compound & space group & case & theory & result \\
\hline
ZrTaHf2N4 & R-3m & - & GGA-PBEsol & density ρ 12.68 g/cm^3; average distance from each atom to its closest neighbor 2.224 Å; lattice parameter a 3.166 Å; cell parameter along the c axis 31.01 Å; mean distance d$_{avg}$ of the 6 nearest atoms from the Hf site 2.223 Å \\
MnFe$_{2}$Co$_{2}$ & Fmmm & +1.5% (001) biaxial strain & GGA-PBE & mean density of states in a window of roughly ±0.2 eV centred on E$_{F}$ 1.071 states/eV per atom; spin polarization near the Fermi level 8.45 %; highest spin moment of any atom 2.487 μ_B \\
Li$_{4}$CaB$_{2}$O$_{6}$ & Pnnm & +3% (100) biaxial strain & GGA-PBE & distance from calcium to the furthest atom in its first coordination sphere 2.453 Å; strain component in the direction normal to (100) -2.044 % \\
CaH$_{2}$O$_{2}$ & P-3m1 & -0.75% (0001) biaxial strain & PBE0 & calculated lowest direct band-gap energy E$_{dir}$ 6.824 eV \\
CoAl$_{2}$O$_{4}$ & Fd-3m & - & PBE+U & total magnetic moment per atom 0.00 μB per atom \\
ordered Ga$_{0.125}$Al$_{0.875}$P & R3m & - & LDA & conduction-band effective mass 0.33 m0 \\
Li$_{6}$CSe & P-6m2 & at 3 gigapascals & GGA-PBEsol & density ρ 2.273 g/cm^3; shortest Li–X distance (X in the first shell) 2.038 Å; ΔV/V$_{0}$ -6.782 % \\
layered Li$_{2}$MnO$_{3}$ & C2/m & [010] axis strained by +1.6%, remaining dimensions unchanged & LDA & total magnetic moment per atom 0.00 μB per atom \\
YBr3 & Pm-3m & - & r²SCAN & Hill shear modulus 15.34 GPa; Hill Young's modulus E$_{H}$ 39.68 GPa; stiffness matrix element C11 82.79 GPa; stiffness matrix element C12 6.59 GPa; stiffness matrix element C44 7.44 GPa \\
ordered Zr$_{0.5}$Ti$_{0.5}$Si & Pmn2$_{1}$ & -3% (001) biaxial strain & GGA-PBE & mean density of states in a window of roughly ±0.2 eV centred on E$_{F}$ 0.321 states/eV per atom; E$_{strain}$ 31.34 meV atom⁻¹; average of the two in-plane principal stresses (tension taken as positive) -10.54 GPa \\
AuPAsBr & R3m & - & PBE+D3(BJ) & ΔH$_{f}$ 0.05 eV atom⁻¹ \\
Mg$_{7}$V & I4/mmm & -2.4% (110) biaxial strain & LAK & total magnetic moment per atom 0.00 μB per atom \\